DFT results

formula & system & functional & germanium–germanium separation along the bond to the leaving group [Å] & modulus of the imaginary frequency ω_i [cm⁻¹] & d(Ge–F) of the forming bond [Å] & angle between the incoming and leaving groups at the reaction center [degrees] \\
\hline
first transition state in the aqueous cleavage of the Ge-Ge bond of Ge(GeH3)(OH)2-GeH3 (a cluster model of germanium) by HF2⁻ & 6 further explicit waters, etchant at 1 mol/L, associative path; at this point: Ge-F forms and 2 H transfers & B3LYP-D4/C-PCM & 2.435 & 669 & 2.620 & 76 \\